* GaCoHf in P-62m: r²SCAN shear modulus μ 80 GPa, elastic modulus 205 GPa
* Zr2BiO2 in I4/mmm, (001) surface plane: r²SCAN+rVV10 surface energy per unit area 1.2 J/m^2